crystal  space group  system  functional  surface energy σ [J m⁻²]
Ba$_2$SrSeO$_6$  Fm$\bar{3}$m  (110) surface, 11.8 Å thick film  HSE06  1.10
Pb$_4$SnSe$_4$Te  R$\bar{3}$m  (11$\bar{2}$0) surface, 8.7 Å thick film  PET-MAD-S 1.6 (machine-learned potential)  0.25